Formula  Functional  Impurity segregation energy from the bulk [eV]
a-Ti0.62(Si,Ge)0.38/Si0.5Ge0.5 junction with Si replaced by S at site 8 of the amorphous layer (neighbors: 9 Ti + 2 Si, sample 4)  PET-MAD (a learned potential, unrelaxed)  -1.36
substitutional Se on Si site 4 of plane 4, with 4 Si nearest neighbors, in sample 14 of an amorphous Ti0.50Si0.50 contact to Si  PET-MAD (a learned potential, unrelaxed)  -0.129